Formula  Space group  Functional  Plasma frequency [eV]  Rms Fermi velocity [×10⁵ m/s]  Resistivity times mean free path [×10⁻¹⁶ Ω m²]  Lowest plasma frequency [eV]  Highest plasma frequency [eV]  Resistivity times mean free path along best axis [×10⁻¹⁶ Ω m²]
Ti3Fe2Ag  P4/mmm  r²SCAN  3.60  3.54  14.9  1.28  4.31  10.6
CeMgNi2As2  P-3m1  r²SCAN  2.45  2.46  22.7  2.18  2.57  21.5
Y5Sn3Ge  P63/mcm  r²SCAN  1.64  2.42  47.3  1.47  1.92  34.2
La4ZnGeO  Cmcm  r²SCAN  2.37  2.70  24.9  2.26  2.52  22.4